At the AM05 level, a PtHfSi2(100) slab (Pmn21) (thickness t = 4.1 Å) shows a surface energy per unit area of 1.5 J/m2.
At the WC level, a Ni3Fe2Mn(001) slab (P2/m) (thickness t = 6.1 Å) (remark: doubtful: it includes the strain energy of another functional's geometry) shows a surface energy per unit area of 2.5 J/m2.
At the MACE-MPA-0 (machine-learned potential) level, a NbKS2(11-20) slab (P63/mmc) (thickness t = 6.8 Å) shows a surface energy per unit area of 0.7 J/m2.
At the RPBE level, a TiGeSi(110) slab (F222) (thickness t = 8.5 Å) (remark: doubtful: it includes the strain energy of another functional's geometry) shows a surface energy per unit area of 1.7 J/m2.
According to EAM (force field), a Co2Fe(001) slab (I4/mmm) (thickness t = 10.6 Å) has a surface energy per unit area of 2.0 J/m2.
According to PET-MAD-S 1.6 (machine-learned potential), the (100) surface of TiPdSi2 (Pmn21) (5.9 Å film) has a surface energy per unit area of 1.4 J/m2.
According to GGA-PBEsol, an AlCuNi(110) slab (I4mm) (thickness t = 12.3 Å) has a surface energy per unit area of 1.7 J/m2.
According to GGA-PBE, a TiHfO4(001) slab (P2/c) (thickness t = 10.2 Å) has a surface energy per unit area of 1.1 J/m2.
According to GGA-PBE, an AgBaO2(001) slab (Cmcm) (thickness t = 6.6 Å) has a surface energy per unit area of 0.6 J/m2.
According to WC, the (010) surface of Ga5P4As (Cm) (3.9 Å film) (remark: doubtful: it includes the strain energy of another functional's geometry) has a surface energy per unit area of 0.7 J/m2.
Measurements on Mo (Im-3m) find a mean surface energy of 2.6 J/m². According to MACE-MPA-0 (machine-learned potential), the (110) surface of Mo (Im-3m) (11.2 Å film) has a surface energy per unit area of 2.8 J/m2.
According to r²SCAN, a WTiGe(10-10) slab (P-62m) (thickness t = 6.1 Å) (remark: doubtful: it includes the strain energy of another functional's geometry) has a surface energy per unit area of 2.3 J/m2.